{"compound": "Si2N2O", "space_group": "Cmc21", "system": "-3% biaxial strain in the (010) plane", "method": "hybrid DFT (HSE06)", "calculated smallest direct gap [eV]": 7.172}
{"compound": "MgCu2SiS4", "space_group": "I-42m", "system": "+1.5% biaxial strain in the (001) plane", "method": "ωB97X", "calculated smallest direct gap [eV]": 7.689, "lab value": "unstrained MgCu2SiS4 (orthorhombic, Pmn21): band gap 3.2 eV"}
{"compound": "MgMoN2", "space_group": "P63/mmc", "system": "+0.8% uniaxial strain along [11-20]", "method": "hybrid DFT (HSE06)", "calculated smallest direct gap [eV]": 2.320}
{"compound": "indium gallium aluminum antimonide (InGa2AlSb4)", "space_group": "I-42m", "method": "sX-LDA", "calculated smallest direct gap [eV]": 0.709, "hole mass (harmonic mean over directions) [m_e]": 0.113}
{"compound": "SnSe2O6", "space_group": "P21/c", "system": "+1.2% biaxial strain in the (100) plane", "method": "r2SCANh", "calculated smallest direct gap [eV]": 5.091}
{"compound": "LaCu2InO4", "space_group": "P-3m1", "method": "rev-vdW-DF2", "calculated smallest direct gap [eV]": 0.516}
{"compound": "GaAl2As2Sb", "space_group": "Cm", "method": "ωB97X", "calculated smallest direct gap [eV]": 5.904}
{"compound": "Na2MgZnAs2", "space_group": "P-4m2", "method": "HSE12s", "calculated smallest direct gap [eV]": 1.143, "hole mass (harmonic mean over directions) [m_e]": 0.207}